DFT results

Cu3AsSe4 in No. 121, +0.8% axial strain in the [001] direction by GGA-PBEsol → lowest zone-center optical phonon frequency (negative if imaginary) 62.40 cm-1